Computed values

When an Y-for-Ti substitution (Y_Ti) in anatase (O2Ti) (charge 0, spin 1/2, about C2v symmetry, nucleus: Ti with 6 O at 1.82 to 2.14 Å, 2.14 Å from the atom with the most spin, mean of 2 alike) is calculated with DD-PBE0 on HSE06 geometries (remark: a lower, rearranged state exists), the A_iso(⁴⁷Ti) is 2.55 MHz, the ⁴⁷Ti anisotropic hyperfine coupling b (A∥ = a + 2b) is -0.13 MHz, the quadrupole coupling constant eQV_zz/h for titanium-47 is 29.9 MHz and the atomic spin population (Voronoi partitioning) is -0.019 electrons.